First-principles data

Crystal	Symmetry	System	Functional	Result
Ba3HfTi2O9	Pmm2	+1.6% uniaxial strain along [010]	DFT (PBE)	strain energy per atom 2.276 meV per atom; longitudinal stress in uniaxial tension (+) or compression (−) 3.412 GPa
InAlGa2N3P	Pm	-3% biaxial strain in the (001) plane, other dimensions held	HSEsol	computed VBM–CBM gap 0.6 eV
PbCaF4	R-3m	-	PET-MAD-S 1.6 (machine-learned potential)	single-crystal elastic constant C44 34.23 GPa; Poisson's ratio (Voigt–Reuss–Hill average) 0.328; polycrystalline P-wave velocity 4.440 km s⁻¹; transverse wave speed c_T in a polycrystalline solid 2.247 km s⁻¹; Debye temperature from elastic wave velocities 300.9 K
PtCuAl2	P4/mmm	-	SevenNet-0 (machine-learned potential)	single-crystal elastic constant C11 196.1 GPa; single-crystal elastic constant C12 118.6 GPa; single-crystal elastic constant C13 126.5 GPa; single-crystal elastic constant C33 136.0 GPa; single-crystal elastic constant C44 27.27 GPa
Mg3ZnO4	Pm-3m	+1.5% shear strain between [001] and [110]	DFT (PBEsol)	strain energy per atom 0.846 meV per atom; shear stress component 1.923 GPa
GeSSe	P2/m	-	PBE+D3(BJ)	ΔE_f -0.2 eV per atom
Sc3Ru2	P63/m	-	DFT (r2SCAN)	ΔE_f -0.3 eV per atom
In3Ga2AlN6	P3m1	-	DFT (PBEsol)	computed direct band gap 0.154 eV
ordered Mg0.5Cd0.5Te	P4/mmm	-1% uniaxial strain along [001]	PET-OMAD-S (machine-learned potential)	lowest ω_opt(Γ) (< 0 if imaginary) 23.46 1/cm
ordered BaHf0.5Zr0.5O3	P4/mmm	-	SevenNet-0 (machine-learned potential)	atomic volume 15 Å³/atom
MoSSe	P-6m2	-	DFT (LDA)	atomic volume 18 Å³/atom
ordered Zr0.4Ti0.6N	I4/mmm	+1.5% biaxial strain in the (001) plane	RPBE	density of states within about 0.2 eV of the Fermi energy 0.470 states/eV per atom; strain energy per atom 7.885 meV per atom; average in-plane normal stress (+ tensile, − compressive) 7.542 GPa